DFT results

When dissociation of adsorbed O2 into 2 adsorbed O atoms on Rh(211) at an O precoverage of 7.5 nm⁻² (supercell area of 1.07 nm²) is calculated with rev-vdW-DF2 (remark: this method missed its lab check on clean surfaces' barriers; the layer rearranges into a higher form than its reference, and a lower one may exist; any barrier to entering the layer is left out; no saddle, as the path falls straight to the products), the highest energy on the proposed pathway, relative to the vapour-phase reactant is -1.22 eV.

When S on O's site next to a vacancy of O in β-Ga2O3 [C2/m] (charge +1, spin 1/2, on the O site with 3 Ga at a mean 1.91 Å and the O site with 3 Ga at a mean 1.91 Å, about C1 symmetry, nucleus: Ga with 3 O at 1.85 to 1.89 Å, with the most spin) is calculated with HSE06 (remark: this charge is never the stable one; the isotropic part lacks core polarization), the principal value of A(⁶⁹Ga) closest to zero is 2066 MHz, the ⁶⁹Ga A-tensor eigenvalue of intermediate magnitude is 2067 MHz and the ⁶⁹Ga principal hyperfine coupling constant (largest in magnitude) is 2256 MHz.

We ran PBEsol on the band of the antisymmetric Co-C stretch of CH bonded to two C and Co (one mode per cell) at the reacting site after the step CoCp(CO)2 → Co(C5H5)(CO)* + CO* on bare Ru(0001) (1.0 nm² cell) (remark: the product may have lower forms) and found that its average length of the bonds undergoing the stretching vibration is 2.058 Å.

When the gas-phase protolysis SiH(N(CH3)2)3 + HCl → SiCl(N(CH3)2)3 + H2 is calculated with transition-state theory with Eckart tunneling on PW6B95-D3(BJ)//ωB97X-D3(BJ) (remark: the same calculation in ωB97M-V missed its lab check on rates), the log₁₀ of the rate coefficient in cm³ molecule⁻¹ s⁻¹ at 100 °C in the high-pressure limit is -28.0, the log₁₀ of the rate coefficient in cm³ molecule⁻¹ s⁻¹ at 200 °C in the high-pressure limit is -24.9, the log₁₀ of the rate coefficient in cm³ molecule⁻¹ s⁻¹ at 300 °C in the high-pressure limit is -22.8 and the log₁₀ of the rate coefficient in cm³ molecule⁻¹ s⁻¹ at 400 °C in the high-pressure limit is -21.3.

We ran PBEsol ΔSCF on r2SCAN+rVV10 geometries on a C atom (in C5H7O2; bonded to H and 2 C) of reacted acetylacetone (enol) (split into C5H7O2 (on Zn) and H (on O)) on bare (10-10) facet of hexagonal wurtzite ZnO (0.75 nm⁻² coverage) (remark: not checked against measurements; other products may be lower) and found that its C 1s BE shift (ref. C bound to H and 2 C in Hacac vapor) is -0.80 eV.

When Fe_2 on the (101) face of α-cristobalite SiO2, single silanol number 4.9 OH/nm² (most stable flat-lying geometry) is calculated with r2SCAN+rVV10 (remark: may include a change of the surface itself), the minimum Fe–Fe distance within the cluster is 2.09 Å, the nearest-neighbor distance to a surface O atom is 2.11 Å, the qB(cluster) is 0.20 e, the total Hirshfeld spin moment of the cluster is 6.1 Bohr magnetons and the E_adh (vs. isolated cluster at its as-adsorbed geometry, positive if bound) is 0.92 eV.

When an O vacancy decorated with SH near the interface of amorphous SiO2 on amorphous InGaZnO4 (0.8 Å into the a-InGaZnO4 from interface 1) is calculated with HISS (remark: one site in one model; a metastable level in HSE06; the passivant doesn't stay bonded at the defect; includes a wider rearrangement of the stack; the same calculation in HSE06 missed its lab check), the defect level (+2/+1) above EV of a-InGaZnO4 is 1.53 eV.

We ran RPBE ΔSCF on r2SCAN+rVV10 geometries on a Mo atom (in Cl4Mo; bonded to 4 Cl, and to 4 Pd of the surface) of the adsorbed product of the step MoCl5 → MoCl4* + Cl* on bare Pd(111) (coverage 0.95 per nm²) (remark: its lab check passed, but had no case like this; may be in another magnetic state; its calibration, in a metal, may not carry over; the product may have lower forms; less sure for a transition metal in a compound) and found that its Mo 3d5/2 core-level binding energy relative to EF (calibrated against one experimental peak) is 228.55 eV.

When the aqueous SiF3-OSiH3 + H3PO4 reaction (Si–O cleavage, SiO2 cluster model) (2 additional explicit H₂O, etchant at 1 mol L⁻¹, associative reaction path) is calculated with LC-ωPBE-D3(BJ)/SMD//B3LYP-D4 (remark: this method missed its lab check), the Gibbs free energy of the fourth intermediate (adduct) relative to the separated reactants at 25 °C is 32.2 kJ/mol, the relative free energy ΔG of the Si–O bond-breaking transition state TS5 at 25 °C (separated reactants taken as zero) is 48.5 kJ/mol and the relative Gibbs energy of the post-reaction complex (25 °C, separated reactants as zero) is 29.9 kJ/mol.

When the band of the symmetric N-H stretch of hydrogen-bonded NH2 bonded to Si (one mode per cell) at the reacting site after the step N-H* + Hf(MeCp)2Me(OMe) → N-Hf(MeCp)2(OMe)* + CH4 on β-Si3N4(0001) with 6.0 NH2 and 6.0 NH per nm² (1.5 nm² cell) is calculated with PBEsol (remark: not checked against measurements; the product may have lower forms), the IR intensity per cell with the field normal to the surface is 0.4 km/mol.

We ran harmonic transition-state theory on rev-vdW-DF2 on the reaction RhF5* → RhF4* + F* on Si-terminated MnP-type RhSi(011) (axes b < a < c) precovered with 7.6 F per nm² (supercell area of 1.58 nm²) (remark: this method missed its lab check on clean surfaces' barriers; the surface itself rearranges; an adsorbed state may be short-lived; the layer rearranges into a higher form than its reference, and a lower one may exist; the search may have missed a lower arrangement of the layer) and found that its common logarithm of the rate constant of the back reaction in s⁻¹ per site, at 300 °C and unit coverages is -16.5.

When the aqueous conversion of [Ba(C6H5O7)(H2O)5]⁻ (distorted dodecahedral, singlet, ligand bound by 1 alcohol OH and 2 carboxyl O, protonated at coordinated alcohol O) to [Ba(C6H5O7)(H2O)4]⁻ (capped trigonal prismatic, singlet, ligand bound by 1 alcohol OH and 2 carboxyl O, protonated at coordinated alcohol O) (balanced by liquid water; ligand, in any protonation state: citrate) is calculated with ωB97M-V/SMD//B3LYP-D4 with no outer waters (remark: not checked against measurements), the change in standard Gibbs free energy at 25 °C is 6.8 kJ/mol.